Simulation summary

1. CsCl-type RhIn in Pm-3m, Na substituting for Rh, 1 in 16: DFT (LDA) (remark: doubtful: it includes the strain energy of another functional's geometry) substitution energy 1.20 eV
2. CV2 in P-3m1, Zr substituting for V, 1 in 18: MACE-MPA-0 (machine-learned potential) substitution energy 0.59 eV
3. ordered Sn$_{0.2}$Ge$_{0.8}$ in Cm, monoclinic, In-for-Sn substitution (site 1 of 2), 1 in 6: DFT-PBEsol substitution energy 0.35 eV
4. YAgZrS4 in Imma, Se substituting for S (next to 1 Ag, 2 Y and 1 Zr), 1 in 16: DFT-HSE06 (remark: doubtful: it includes the strain energy of another functional's geometry) substitution energy 0.32 eV
5. scheelite-type SrMoO$_4$ in I4$_1$/a, tetragonal, Ga-for-Mo substitution, 1 in 4: optB88-vdW (remark: doubtful: it includes the strain energy of another functional's geometry) substitution energy 8.28 eV
6. Mg3VRh4 in R-3m, Au substituting for Rh (next to 7 Mg, 6 Rh and 1 V), 1 in 16: DFT-PBEsol substitution energy 0.07 eV
7. scheelite ZrGeO$_4$, Pd-for-Ge substitution, 1 in 4: DFT-HSE06 substitution energy 5.91 eV
8. YB6 in Pm-3m, Ti substituting for Y, 1 in 8: PET-OMat-S (machine-learned potential) substitution energy 2.70 eV
9. Cd1 Hg5 Te6 in P1, triclinic, Au-for-Hg substitution (site 3 of 5), 1 in 10: DFT-PBEsol substitution energy 0.61 eV
10. Al3 Co1 Rh1 Ru1 in P4mm, tetragonal, Zn-for-Al substitution (next to 4 Rh and 4 Ru), 1 in 12: PET-MAD-S 1.6 (machine-learned potential) substitution energy 1.50 eV
11. TaZn3 in P4/mmm, Al substituting for Zn (next to 4 Ta and 8 Zn), 1 in 24: r2SCAN+SOC (remark: doubtful: it includes the strain energy of another functional's geometry) substitution energy 0.09 eV
12. Mo3Cr in P4/mmm, W substituting for Mo (14-fold site), 1 in 24: DFT-HSE06 substitution energy -0.07 eV
13. L12 TiPt$_3$ in Pm$\bar{3}$m, cubic, Lu-for-Ti substitution, 1 in 8: r2SCAN-L (remark: doubtful: it includes the strain energy of another functional's geometry) substitution energy -1.17 eV
14. SrMg6Zn4 in P-6m2, Al substituting for Mg (12-fold site), 1 in 18: r2SCAN+SOC (remark: doubtful: it includes the strain energy of another functional's geometry) substitution energy -0.03 eV
15. Ir1 V3 Zr2 in R$\bar{3}$m, rhombohedral, Ta-for-vanadium substitution, 1 in 12: PET-OMat-S (machine-learned potential) substitution energy 0.22 eV
16. tetragonal perovskite SrHfO$_3$, Br-for-O substitution (6-fold site), 1 in 18: DFT-HSE06 (remark: doubtful: it includes the strain energy of another functional's geometry) substitution energy 7.48 eV